Calculated properties

| formula | symmetry | theory | remark | enthalpy of mixing ΔH_mix from the P21/m end members Lu2Te3 and Lu2S3 [meV/atom] |
|---|---|---|---|---|
| Lu4Te3S3 | Pm | vdW-DF2 | doubtful: the cell and its end members may not have kept one structure | 33.91 |